Au2AgGe (P4/mmm) by DFT (r2SCAN) -> mean Bader charge (Au) -0.34 e, mean Bader charge (Ag) 0.23 e, mean Bader charge (Ge) 0.45 e
gold rhodium selenide AuRh₅Se₈ (#216) by DFT (r2SCAN) -> mean Bader charge (Au) 0.04 e, mean Bader charge (Rh) 0.30 e, mean Bader charge (Se) -0.19 e
Ba-Sn compound Ba₂Sn (#225) by DFT (r2SCAN) -> mean Bader charge (Ba) 1.17 e, mean Bader charge (Sn) -2.33 e
Rb3Y2CrSe6 (C2/m) by r²SCAN+rVV10 -> mean Bader charge (Rb) 0.78 e, mean Bader charge (Y) 1.97 e, mean Bader charge (Cr) 1.32 e, mean Bader charge (Se) -1.27 e
cesium neptunium fluoride Cs₂NpF₇ (#15) by r²SCAN+U -> mean Bader charge (Cs) 0.94 e, mean Bader charge (Np) 3.10 e, mean Bader charge (F) -0.71 e
Ta-Nb-Al compound Ta₅Nb₄Al (#12) by DFT (r2SCAN) -> mean Bader charge (Ta) -0.08 e, mean Bader charge (Nb) 0.11 e, mean Bader charge (Al) -0.06 e
gadolinium titanium oxide GdTi₂O₅ (#55) by r²SCAN+U -> mean Bader charge (Gd) 2.21 e, mean Bader charge (Ti) 2.19 e, mean Bader charge (O) -1.32 e
niobium cobalt boride Nb₂Co₆B (#225) by DFT (r2SCAN) -> mean Bader charge (Nb) 1.30 e, mean Bader charge (Co) -0.37 e, mean Bader charge (B) -0.36 e
Sr-Y-Ni compound Sr₂YNi₉ (#166) by DFT (r2SCAN) -> mean Bader charge (Sr) 1.17 e, mean Bader charge (Y) 1.73 e, mean Bader charge (Ni) -0.45 e
palladium indium silicide Pd₅InSi (#123) by DFT (r2SCAN) -> mean Bader charge (Pd) -0.36 e, mean Bader charge (In) 0.83 e, mean Bader charge (Si) 0.98 e
Hf3NiPd3As4 (Pm) by DFT (r2SCAN) -> mean Bader charge (Hf) 1.73 e, mean Bader charge (Ni) -0.17 e, mean Bader charge (Pd) -0.48 e, mean Bader charge (As) -0.89 e
Cu-Au-In compound CuAu₈In₂ (#12) by DFT (r2SCAN) -> mean Bader charge (Cu) 0.36 e, mean Bader charge (Au) -0.28 e, mean Bader charge (In) 0.94 e
CuTeSe₂ (#8) by r²SCAN+rVV10 -> mean Bader charge (Cu) 0.46 e, mean Bader charge (Te) 0.47 e, mean Bader charge (Se) -0.47 e
CsVHP₃O₁₀ (#15) by r²SCAN+U -> mean Bader charge (Cs) 0.92 e, mean Bader charge (V) 2.08 e, mean Bader charge (H) 0.68 e, mean Bader charge (P) 3.89 e, mean Bader charge (O) -1.53 e
Mg-Zr-Al compound MgZr₁₂Al₃ (#123) by DFT (r2SCAN) -> mean Bader charge (Mg) 1.42 e, mean Bader charge (Zr) 0.20 e, mean Bader charge (Al) -1.27 e
rubidium cerium ruthenium hydride RbCeRuH₆ (#216) by DFT (r2SCAN) -> mean Bader charge (Rb) 0.73 e, mean Bader charge (Ce) 1.93 e, mean Bader charge (Ru) 0.16 e, mean Bader charge (H) -0.47 e
scandium platinum carbide Sc₃PtC (#221) by DFT (r2SCAN) -> mean Bader charge (Sc) 1.63 e, mean Bader charge (Pt) -2.63 e, mean Bader charge (C) -2.27 e
PaCuGeO (#129) by DFT (r2SCAN) -> mean Bader charge (Pa) 2.24 e, mean Bader charge (Cu) -0.12 e, mean Bader charge (Ge) -0.81 e, mean Bader charge (O) -1.31 e
Sr-Mg-In compound SrMg₂In₉ (#123) by DFT (r2SCAN) -> mean Bader charge (Sr) 1.26 e, mean Bader charge (Mg) 1.46 e, mean Bader charge (In) -0.46 e
Sr2Pd5As4 (Fmmm) by DFT (r2SCAN) -> mean Bader charge (Sr) 1.47 e, mean Bader charge (Pd) -0.33 e, mean Bader charge (As) -0.32 e
Sc-Rh-Au compound Sc₆RhAu₅ (#65) by DFT (r2SCAN) -> mean Bader charge (Sc) 1.65 e, mean Bader charge (Rh) -1.60 e, mean Bader charge (Au) -1.66 e
Sc₂Mg₂CuAu₂Zn (#115) by DFT (r2SCAN) -> mean Bader charge (Sc) 1.57 e, mean Bader charge (Mg) 1.57 e, mean Bader charge (Cu) -1.06 e, mean Bader charge (Au) -2.17 e, mean Bader charge (Zn) -0.88 e
CsLi₂I₂Cl (#63) by r²SCAN+rVV10 -> mean Bader charge (Cs) 0.84 e, mean Bader charge (Li) 0.89 e, mean Bader charge (I) -0.85 e, mean Bader charge (Cl) -0.93 e
terbium rhodium boride TbRh₄B₄ (#137) by DFT (r2SCAN) -> mean Bader charge (Tb) 1.75 e, mean Bader charge (Rh) -0.32 e, mean Bader charge (B) -0.11 e
barium zinc chromium fluoride BaZnCrF₇ (#14) by r²SCAN+U -> mean Bader charge (Ba) 1.77 e, mean Bader charge (Zn) 1.52 e, mean Bader charge (Cr) 2.05 e, mean Bader charge (F) -0.76 e
barium gold tin telluride BaAu₂SnTe₄ (#23) by r²SCAN+rVV10 -> mean Bader charge (Ba) 1.47 e, mean Bader charge (Au) -0.25 e, mean Bader charge (Sn) 0.79 e, mean Bader charge (Te) -0.44 e
lanthanum nickel palladium germanide LaNiPdGe₂ (#119) by DFT (r2SCAN) -> mean Bader charge (La) 1.58 e, mean Bader charge (Ni) -0.24 e, mean Bader charge (Pd) -0.68 e, mean Bader charge (Ge) -0.33 e
C₁₂H₁₂BrPS (#2) by r²SCAN+rVV10 -> mean Bader charge (C) -0.20 e, mean Bader charge (H) 0.06 e, mean Bader charge (P) 2.68 e, mean Bader charge (S) -1.03 e, mean Bader charge (Br) -0.04 e
C₁₂H₅Cl₂F₄Hg₂NO₂ (#4) by r²SCAN+rVV10 -> mean Bader charge (F) -0.68 e
Co-Rh-Zn compound CoRh₆Zn (#12) by DFT (r2SCAN) -> mean Bader charge (Co) 0.47 e, mean Bader charge (Rh) -0.16 e, mean Bader charge (Zn) 0.49 e
La-Cu-Au-Al compound La₅Cu₂Au₃Al₁₅ (#107) by DFT (r2SCAN) -> mean Bader charge (La) 1.41 e, mean Bader charge (Cu) -2.21 e, mean Bader charge (Au) -3.09 e, mean Bader charge (Al) 0.44 e
barium manganese oxide BaMn₄O₈ (#87) by r²SCAN+U -> mean Bader charge (Ba) 1.60 e, mean Bader charge (Mn) 1.92 e, mean Bader charge (O) -1.16 e